SCAN+rVV10 gives a Ge-on-Mg substitution in magnesium acetylide (MgC₂) (space group P4₂/mnm) (on 1 of 16 sublattice sites) (remark: doubtful: it includes the strain energy of another functional's geometry) a substitutional energy of 4.55 eV.
r2SCAN gives BaMg₂Ag₄Zn (space group R3̄m) a DOS near E_F (about ±0.4 eV) of 0.407 states/eV per atom.
r2SCAN+rVV10 predicts that a Cl-on-Se substitution (site 1 of 3) in MgCu₂SiSe₄ (space group Pmn2₁) (on 1 of 16 sublattice sites) has a total spin magnetic moment of the cell of 1 μB and a maximum local spin moment of 0.281 μB.
HSE06 gives a (112̄0)-cut slab of Ga₄AlN₂P₃ (with a thickness of about 7 Å, orientation given in the ordered crystal's own axes) (remark: doubtful: this k-mesh is coarse for a metal) an electron affinity (EA) of 3.90 eV.
PBEsol predicts that a Hg-on-Al substitution (site 2 of 2) in ordered In₀.₆Al₀.₄As₀.₄Sb₀.₆ (space group Cm) (on 1 of 6 sublattice sites) has a substitutional energy of 0.55 eV.
SevenNet-0 (machine-learned potential) gives a P-on-O substitution (next to 1 Mg and 3 Nb) in Mg₃Nb₆O₁₁ (space group P3̄m1) (on 1 of 22 sublattice sites) a substitutional energy of 4.90 eV.
r2SCAN+D3(BJ) gives an atomically thin sheet of Ga₆Te₄SeS (space group Cm) (1 layer thick) a m_e* of 0.38 m_0.
HSE06 gives an O-on-N substitution (3-fold site) in a sheet of ditungsten trinitride (W₂N₃) (on 1 of 21 sublattice sites) a substitutional energy of -3.40 eV.
HSE06 predicts that the IrIn₂O₆(001) surface (space group Pnnm) (thickness t = 17.4 Å) has a theoretical band-gap energy of 0.00 eV.
MACE-MPA-0 (machine-learned potential) gives the (110) surface of Ir2ZnGa (space group P4/mmm) (8.5 Å film) a surface energy γ of 1.75 J m-2.
r2SCAN gives the Ir₂PdGa₃(110) surface (space group P4/mmm) (thickness t = 6.2 Å) a theoretical band-gap energy of 0.00 eV.
HSE06+D3(BJ) gives a Cl-on-S substitution (next to 3 Mo) in NbMo₃S₄Se₄ (space group Pmm2) (on 1 of 16 sublattice sites) (remark: doubtful: it includes the strain energy of another functional's geometry) a substitutional energy of 0.28 eV.
MACE-MPA-0 (machine-learned potential) gives Pb₄Zn₃SnSe₄Te₄ (space group C2/m) a mean atomic volume of 29.2 Å³/atom.
MACE-MPA-0 (machine-learned potential) predicts that a neutral vacancy on the Ba sublattice in Ba₂YbBiO₆ (space group R3̄) (30-atom supercell, referenced to the pure elements) has a defect formation enthalpy ΔH_f of 8.76 eV.
PBEsol gives a N-on-O substitution (site 1 of 2) in Sr₂MnAsO₆ (space group I4/m) (on 1 of 24 sublattice sites) a unit-cell parameter a of 5.401 angstrom, a c-axis length of 7.634 angstrom, an average distance from the dopant site to its 2 nearest neighbors of 1.823 angstrom and an atomic volume change ΔΩ/Ω_0 of -0.757 %.
r2SCAN gives a Mo-on-Hf substitution (12-fold site) in Hf₅Te₄ (space group I4/m) (on 1 of 15 sublattice sites) a unit-cell parameter a of 10.61 angstrom, a c-axis length of 3.830 angstrom, an average distance from the dopant site to its 12 nearest neighbors of 3.041 angstrom and an atomic volume change ΔΩ/Ω_0 of -1.122 %.
MACE-MPA-0 (machine-learned potential) predicts that the YCuO₃(010) surface (space group Pbcm) (thickness t = 6.1 Å) has a surface energy γ of 1.06 J m-2.
r2SCAN+D3(BJ) predicts that the Hf₄MoPd(110) surface (space group P4/mmm) (thickness t = 11.7 Å) has a work function of 4.24 eV.
PBEsol gives a (100)-cut slab of RuIr₂Co (thickness ≈ 8 Å, indexed as {110} in the underlying tetragonal cell) (remark: doubtful) a unit-cell parameter a of 3.725 angstrom, a unit-cell parameter b of 7.463 angstrom, an average nearest-neighbor distance of 2.538 angstrom and a z_max − z_min of the atomic positions of 5.484 angstrom.
AM05 gives Y6CoCu5 (space group C2/m) a DOS near E_F (about ±0.4 eV) of 0.731 states/eV per atom.
HSE06 predicts that a neutral Mo-on-W antisite in WMo7 (space group P4/mmm) (32-atom cell) has a DOS near E_F (about ±0.4 eV) of 0.457 states/eV per atom.
HSE06 gives the PbSn₂Te₃(100) surface (space group Immm) (thickness t = 11.2 Å) a theoretical lowest direct band-gap energy E_dir of 0.307 eV.
r2SCAN gives a Ni-on-Pt substitution in ScHfPt (space group Pnma) (on 1 of 8 sublattice sites) a substitutional energy of 1.97 eV.
HSE06 gives a (110)-cut slab of Cs₂LiFeCl₆ (about 14 Å thick, with bromine in place of the outermost chlorine) an electron affinity (EA) of 5.44 eV.